AuSbS₂ (P3m1), pressure: 1 GPa
functional: GGA-PBEsol
average volume per atom: 25 Å^3/atom

Ge₂Si₄C (Cm), -3% biaxial strain parallel to (010), zero out-of-plane strain
functional: DFT-LDA
mean NN distance: 2.070 angstrom
minimum first-shell coordination distance d_min of Ge: 1.943 angstrom
first-shell Ge bond distance (max.): 2.354 angstrom

RbCl3 (I4/mmm)
functional: GGA-PBEsol
mass per unit volume: 3.032 g/cm^3
mean NN distance: 2.979 angstrom
cell length a: 4.213 angstrom
average distance from the Cl site to its 4 nearest neighbors: 2.979 angstrom

AlBNSb (P3m1)
functional: r2SCAN meta-GGA
E_form: -0.3 eV/atom